First-principles data

[r2SCAN meta-GGA] K2Cu(SeO3)2 in C2/m, no. 12: electron effective mass m_e* along the b direction = 3.4 m₀
[r2SCAN meta-GGA] Rb2MgO2 in Ibam, no. 72: electron effective mass along [100] = 0.35 m₀, effective mass of electrons along the crystallographic c axis = 0.35 m₀, electron effective mass m_e* along the b direction = 0.40 m₀